Computed values

* gallium zinc oxide (amorphous, 1 Ga per 2 Zn), Zn atom (bonded to 4 O at 1.92 to 2.00 Å), defect-free quenched configuration #5: r2SCAN (remark: such values missed their lab check; a learned potential made the glass) quadrupole coupling C_Q of ⁶⁷Zn -13.8 MHz, field-gradient asymmetry η 0.80
* non-crystalline In–Ga–Zn oxide with [In]:[Ga]:[Zn] = 2:1:3, Zn atom (bonded to 4 O; 3.36 Å from the defect) at interstitial H (charge -1; as a hydroxyl; nearest metals Zn at 2.3 Å, Zn at 2.4 Å, Ga at 2.7 Å, Zn at 2.9 Å and Ga at 3.0 Å): HSE06 on r2SCAN geometries (remark: such values missed their lab check; a learned potential made the glass; it may ionize in a larger cell; metals trap two of the electrons, and in HSE06 such forms are almost never as stable as charge +1) quadrupole coupling C_Q of ⁶⁷Zn 13.9 MHz
* indium zinc oxide (amorphous, 1 In per 5 Zn), Zn atom (bonded to 4 O; 2.90 Å from the defect) at interstitial H (charge +1; as a hydroxyl; nearest metals Zn at 2.4 Å, Zn at 2.6 Å, Zn at 2.6 Å, Zn at 2.8 Å and Zn at 2.9 Å): HSE06 on r2SCAN geometries (remark: such values missed their lab check; a learned potential made the glass; includes a lasting rearrangement of the glass) quadrupole coupling C_Q of ⁶⁷Zn 35.5 MHz
* amorphous In-Zn oxide (In:Zn = 1:2), Zn atom (bonded to 4 O; 3.43 Å from the defect) at an O vacancy (charge 0; the missing O was bonded to 4 Zn; nearest metals Zn at 1.6 Å, Zn at 1.7 Å, Zn at 1.8 Å, Zn at 2.4 Å and Zn at 3.4 Å): r2SCAN (remark: such values missed their lab check; a learned potential made the glass) quadrupole coupling C_Q of ⁶⁷Zn -23.6 MHz, field-gradient asymmetry η 0.33
* amorphous Ga-Zn oxide (Ga:Zn = 1:1), Zn atom (with a share of the trapped electrons; neighbours O at 1.92, 2.22 and 2.30 Å; nearest metal Zn at 2.39 Å; 1.66 Å from the defect) at an O vacancy holding one H (charge -1; as H on metal; the missing O was bonded to 1 Ga and 3 Zn; nearest metals Zn at 1.7 Å, Ga at 1.7 Å, Zn at 1.8 Å, Zn at 2.1 Å and Zn at 3.7 Å): r2SCAN (remark: such values missed their lab check; a learned potential made the glass; it may ionize in a larger cell; metals trap two of the electrons) quadrupole coupling C_Q of ⁶⁷Zn -33.8 MHz, field-gradient asymmetry η 0.28
* gallium zinc oxide (amorphous, 1 Ga per 5 Zn), Zn atom (bonded to 5 O at 1.98 to 2.29 Å), defect-free quenched configuration #6: r2SCAN (remark: such values missed their lab check; a learned potential made the glass) quadrupole coupling C_Q of ⁶⁷Zn 15.9 MHz, field-gradient asymmetry η 0.42